{"compound": "unsupported 6-cation-layer ZrO2 (100) slab cleaved from the monoclinic P21/c phase", "system": "with 2 HCl taken up on each face per 28 Å² cell", "method": "r2SCAN+rVV10", "remark": "not checked against measurements", "mean effective coordination number CN_eff for cation plane 1 from the top surface and its counterpart from the bottom surface": 6.65, "mean effective coordination number CN_eff for cation plane 2 from the top surface and its counterpart from the bottom surface": 6.8, "mean effective coordination number CN_eff for cation plane 3 from the top surface and its counterpart from the bottom surface": 6.7}
{"compound": "a free-standing (101) film of 4 cation layers cut from polar orthorhombic (Pca21) HfO2", "system": "polar axis c, with 3 H2O taken up on each face and 1 × (H⁺ taken off on the positive face and H⁺ added on the negative face) per 36 Å² cell", "method": "r2SCAN+rVV10", "remark": "not checked against measurements", "effective coordination number in cation layer 1, counted from the positively polarized surface": 6.2, "effective coordination number in cation layer 2, counted from the positively polarized surface": 7.2, "effective coordination number in cation layer 3, counted from the positively polarized surface": 6.9, "effective coordination number in cation layer 4, counted from the positively polarized surface": 6.5}
{"compound": "free-standing (001) slab of nonpolar orthorhombic (Pbcn) Hf0.5Zr0.5O2 with 2 cation layers", "system": "indexed on a 5.0 × 5.7 × 5.2 Å cell, Hf and Zr in alternate planes, bare", "method": "r2SCAN+rVV10", "remark": "not checked against measurements; the film left that phase as it relaxed, and what it became depends on the search", "mean effective coordination number CN_eff for cation plane 1 from the top surface and its counterpart from the bottom surface": 4.9}